DFT results

DD-RSH-CAM run on ferroelectric orthorhombic zirconium(IV) oxide, Na substituting for Zr (Na_Zr) finished: displacement of the Na atom from the lattice site (charge +1) = 0.25 Å